DFT results

crystal  space group  system  theory  local spin population from Voronoi analysis [electrons]
3C-SiC  F-43m  Ag on Si's site, 3C polytype, charge 0, spin 3/2, about Td symmetry, nucleus: Si with 4 C at 1.85 to 1.89 Å, 3.12 Å from the atom with the most spin, mean of 12 alike  DD-PBE0 on HSE06 geometries  0.013